Computed values

| compound | space group | case | functional | result |
|---|---|---|---|---|
| TiTaSi2 | P-6m2 | - | DFT (PBE) | N(E) within ~0.2 eV of EF 0.411 states/eV per atom; mean Fermi speed 6.697 10⁵ m/s |
| ordered Sc0.25Ga0.25Al0.5N | Pm | neutral V_Al defect (site 2 of 2), 32-site supercell, all Δμ = 0 relative to the elemental phases | MACE-MPA-0 (machine-learned potential) | formation energy 6.83 eV |
| BSbO4 | I-4 | (100) facet, film 9.6 angstroms in thickness | r2SCAN meta-GGA | mean distance to the closest neighbouring atom 1.524 Å; z_max − z_min of the slab's atomic positions 8.394 Å; shortest interatomic distance d_min 1.377 Å |
| Tl2VCS | P-6m2 | - | DFT (PBEsol) | magnetic moment per atom 0.16 Bohr magnetons per atom |